First-principles data

Within RPBE, a neutral N interstitial in Pt (space group Fm-3m) (27-atom cell, from the pure elements) (remark: doubtful: it includes the strain energy of another functional's geometry) is found to have a defect formation energy of 3.05 eV.
The (11-20) surface of Pb3SSeTe (space group P3m1) (4.4 Å film) was studied in PET-OMAD-S (machine-learned potential), where its surface energy equals 0.25 J/m².